* TiPt2Al4 (R-3m), (0001) surface, 13.8 Å film: HSE06 (remark: doubtful: it includes the strain energy of another functional's geometry) γ_surf 1.55 J/m^2